DFT results

V₄Si₂CN (P3̄m1); r2SCAN; ρ_calc 5.344 g/cm^3; average nearest-neighbor distance ⟨d_NN⟩ 2.146 Å; lattice parameter along the a axis 2.933 Å; lattice constant c 11.93 Å; ⟨d_NN⟩ (V site, 3-fold coordination) 2.017 Å
Mn₄Co₈ZnIn₃ (Pm3̄m), +0.5% biaxial strain in the (110) plane; PBEsol; ρ_calc 9.231 g/cm^3; average nearest-neighbor distance ⟨d_NN⟩ 2.470 Å; minimum first-shell coordination distance d_min of Mn 2.481 Å; longest Mn–X distance (X = first-shell neighbor) 2.923 Å; strain component in the direction normal to (110) -0.368 %
Sr2Os4GeP3 (Amm2); r2SCAN; ρ_calc 9.899 g/cm^3; average nearest-neighbor distance ⟨d_NN⟩ 2.524 Å; lattice parameter along the a axis 5.852 Å; lattice constant b 5.851 Å; lattice constant c 10.79 Å; ⟨d_NN⟩ (Os site, 4-fold coordination) 2.361 Å
Mo₃Ru₃Ga₂ (R3m); r2SCAN; ρ_calc 10.51 g/cm^3; average nearest-neighbor distance ⟨d_NN⟩ 2.626 Å; lattice parameter along the a axis 4.337 Å; lattice constant c 21.25 Å; average first-shell bond length around the Mo site 2.737 Å
La2Ni3MnSi4 (P-4m2); r2SCAN; ρ_calc 6.203 g/cm^3; average nearest-neighbor distance ⟨d_NN⟩ 2.546 Å; lattice parameter along the a axis 4.087 Å; lattice constant c 9.955 Å; average first-shell bond length around the Si site 2.406 Å
MgCd₃Se₃Te (Amm2); PBEsol; ρ_calc 5.165 g/cm^3; average nearest-neighbor distance ⟨d_NN⟩ 2.646 Å; lattice parameter along the a axis 4.362 Å; lattice constant b 8.711 Å; lattice constant c 12.29 Å; ⟨d_NN⟩ (Cd site, 4-fold coordination) 2.685 Å
Ru₈Ge (I4/mmm); r2SCAN; ρ_calc 11.82 g/cm^3; average nearest-neighbor distance ⟨d_NN⟩ 2.600 Å; lattice parameter along the a axis 8.069 Å; lattice constant c 3.803 Å; ⟨d_NN⟩ (Ru site, 12-fold coordination) 2.684 Å
ZrMo₂Mn (F4̄3m); PBEsol; ρ_calc 9.185 g/cm^3; average nearest-neighbor distance ⟨d_NN⟩ 2.708 Å; lattice parameter along the a axis 6.253 Å; ⟨d_NN⟩ (Zr site, 8-fold coordination) 2.708 Å
TiHf₂VO₈ (C222); r2SCAN; ρ_calc 6.437 g/cm^3; average nearest-neighbor distance ⟨d_NN⟩ 1.961 Å; lattice parameter along the a axis 5.500 Å; lattice constant b 10.04 Å; lattice constant c 5.456 Å; ⟨d_NN⟩ (V site, 6-fold coordination) 1.951 Å
FeAu₅ (C2/m); r2SCAN; ρ_calc 17.07 g/cm^3; average nearest-neighbor distance ⟨d_NN⟩ 2.787 Å; lattice parameter along the a axis 9.577 Å; lattice constant b 2.907 Å; lattice constant c 7.948 Å; interaxial angle β in the conventional cell 113.7 °
GeSe2 (P-3m1); r²SCAN+rVV10; ρ_calc 5.548 g/cm^3; average nearest-neighbor distance ⟨d_NN⟩ 2.558 Å; lattice parameter along the a axis 3.598 Å; lattice constant c 6.156 Å; shortest Ge nearest-neighbor distance 2.558 Å [expt.: GeSe2 (layered, α-GeS2 type, P21/c): density = 4.39 g/cm³]
Pt₂Zr₂MoWS₁₂ (C2); rev-vdW-DF2; ρ_calc 5.654 g/cm^3; average nearest-neighbor distance ⟨d_NN⟩ 2.413 Å; lattice parameter along the a axis 12.99 Å; lattice constant b 10.32 Å; lattice constant c 6.088 Å; interaxial angle β in the conventional cell 117.1 °
YW₄Cu₃O₁₂ (Im3̄); r2SCAN; ρ_calc 9.220 g/cm^3; average nearest-neighbor distance ⟨d_NN⟩ 2.033 Å; lattice parameter along the a axis 7.575 Å; ⟨d_NN⟩ (W site, 6-fold coordination) 1.981 Å
Sc₂TiInO₆ (R3); r2SCAN; ρ_calc 4.912 g/cm^3; average nearest-neighbor distance ⟨d_NN⟩ 2.055 Å; lattice parameter along the a axis 5.335 Å; lattice constant c 14.34 Å; ⟨d_NN⟩ (In site, 3-fold coordination) 2.122 Å
Ru₂CuAl₄ (I4/mmm); r2SCAN; ρ_calc 6.267 g/cm^3; average nearest-neighbor distance ⟨d_NN⟩ 2.501 Å; lattice parameter along the a axis 3.230 Å; lattice constant c 18.98 Å; ⟨d_NN⟩ (Ru site, 13-fold coordination) 2.770 Å
Nb₃Cr₃Ge₂ (R32); PBEsol; ρ_calc 8.508 g/cm^3; average nearest-neighbor distance ⟨d_NN⟩ 2.478 Å; lattice parameter along the a axis 6.841 Å; lattice constant c 8.378 Å; ⟨d_NN⟩ (Nb site, 14-fold coordination) 2.816 Å
ZrNb₃CrN₅ (Imm2); r2SCAN; ρ_calc 7.634 g/cm^3; average nearest-neighbor distance ⟨d_NN⟩ 2.168 Å; lattice parameter along the a axis 3.107 Å; lattice constant b 4.411 Å; lattice constant c 15.62 Å; ⟨d_NN⟩ (Zr site, 6-fold coordination) 2.230 Å
KYFeCl6 (P312); PBEsol; ρ_calc 2.568 g/cm^3; average nearest-neighbor distance ⟨d_NN⟩ 2.546 Å; lattice parameter along the a axis 6.538 Å; lattice constant c 6.927 Å; ⟨d_NN⟩ (Fe site, 6-fold coordination) 2.452 Å
VCo2Ga (P4/mmm), P4/mmm order with 33% unlike pairs; PBEsol; ρ_calc 8.537 g/cm^3; average nearest-neighbor distance ⟨d_NN⟩ 2.455 Å
Cu₄Sb₆N₁₂O (I4̄3m); r2SCAN; ρ_calc 5.489 g/cm^3; average nearest-neighbor distance ⟨d_NN⟩ 2.006 Å; lattice parameter along the a axis 8.910 Å; ⟨d_NN⟩ (Sb site, 4-fold coordination) 1.997 Å
Hg₄SeS₃ (Cmmm); r2SCAN; ρ_calc 9.307 g/cm^3; average nearest-neighbor distance ⟨d_NN⟩ 2.776 Å; lattice parameter along the a axis 7.901 Å; lattice constant b 11.17 Å; lattice constant c 3.952 Å; ⟨d_NN⟩ (Hg site, 6-fold coordination) 2.794 Å
MgNi5Sn (P4/mmm); r2SCAN; ρ_calc 7.783 g/cm^3; average nearest-neighbor distance ⟨d_NN⟩ 2.512 Å; lattice parameter along the a axis 3.534 Å; lattice constant c 7.457 Å; average first-shell bond length around the Ni site 2.536 Å
LiNbRuSi (F-43m); PBEsol; ρ_calc 7.096 g/cm^3; average nearest-neighbor distance ⟨d_NN⟩ 2.592 Å; lattice parameter along the a axis 5.985 Å; ⟨d_NN⟩ (Nb site, 8-fold coordination) 2.592 Å
La₂Cu₂CSi₂ (C2/m); r2SCAN; ρ_calc 6.213 g/cm^3; average nearest-neighbor distance ⟨d_NN⟩ 2.290 Å; lattice parameter along the a axis 10.79 Å; lattice constant b 4.088 Å; lattice constant c 7.357 Å; interaxial angle β in the conventional cell 128.8 °
Co₃AgAl₄ (P3m1); r²SCAN+rVV10; ρ_calc 5.970 g/cm^3; average nearest-neighbor distance ⟨d_NN⟩ 2.526 Å; lattice parameter along the a axis 2.740 Å; lattice constant c 16.79 Å; ⟨d_NN⟩ (Ag site, 12-fold coordination) 2.748 Å
Sb2B2N3P (R3m); r²SCAN+rVV10; ρ_calc 5.767 g/cm^3; average nearest-neighbor distance ⟨d_NN⟩ 1.870 Å; lattice parameter along the a axis 2.858 Å; lattice constant c 41.30 Å; average first-shell bond length around the Sb site 2.151 Å
BaPd₂Sb₂ (C2/m), at 3 GPa; r2SCAN; ρ_calc 8.252 g/cm^3; average nearest-neighbor distance ⟨d_NN⟩ 2.862 Å; average first-shell bond length around the Sb site 2.743 Å
PdCuGa₂ (P4/mmm); r2SCAN; ρ_calc 9.198 g/cm^3; average nearest-neighbor distance ⟨d_NN⟩ 2.622 Å
Li₂Bi₂O₂SSe (P4mm); HSE06+D3; ρ_calc 7.194 g/cm^3; average nearest-neighbor distance ⟨d_NN⟩ 2.365 Å; lattice parameter along the a axis 3.899 Å; lattice constant c 8.729 Å; ⟨d_NN⟩ (Li site, 8-fold coordination) 2.606 Å
TaWAs2 (Imm2); r2SCAN; ρ_calc 12.77 g/cm^3; average nearest-neighbor distance ⟨d_NN⟩ 2.574 Å; lattice parameter along the a axis 3.375 Å; lattice constant b 13.56 Å; lattice constant c 5.852 Å; ⟨d_NN⟩ (As site, 6-fold coordination) 2.583 Å
Pd₃Co₂In₂ (C2/m); PBEsol; ρ_calc 10.63 g/cm^3; average nearest-neighbor distance ⟨d_NN⟩ 2.538 Å; lattice parameter along the a axis 8.479 Å; lattice constant b 4.076 Å; lattice constant c 6.110 Å; interaxial angle β in the conventional cell 99.46 °
Ba₂AlO₃Br (P4/nmm); r2SCAN; ρ_calc 5.501 g/cm^3; average nearest-neighbor distance ⟨d_NN⟩ 2.323 Å; lattice parameter along the a axis 3.934 Å; lattice constant c 16.75 Å; ⟨d_NN⟩ (Al site, 5-fold coordination) 1.957 Å